Computed values

## trigonal ordered Mg0.5Zn0.5O in P3m1, neutral missing O atom (site 5 of 6), 48-site supercell
DFT-r2SCAN results
average outward movement of the atoms coordinating the defect site: -0.034 Å
maximum host-atom displacement Δr_max: 0.121 Å

## monoclinic Sn2TiS6 in C2/m
r2SCAN+D3(BJ) results
calculated direct gap Eg,dir: 0.936 eV

## (110)-oriented tetragonal Sc3Y2N5 surface in I4/mmm, 7.0 Å thin film
DFT-PBEsol results
mean distance to the closest neighbouring atom: 2.222 Å
slab thickness between the outermost nuclei: 4.799 Å
shortest interatomic distance: 2.140 Å

## trigonal copper aluminium ditelluride in P-3m1
DFT-PBEsol results
lattice constant a: 3.956 Å
unit-cell edge length c: 6.452 Å